First-principles data

crystal; space group; case; functional; theoretical E_g [eV]
Cs2SeI4; I4/mmm; -1.5% biaxial strain in the (001) plane; TM; 1.6
Ga₂Al₂PSb₂As; C2, monoclinic; -; MS1; 1.1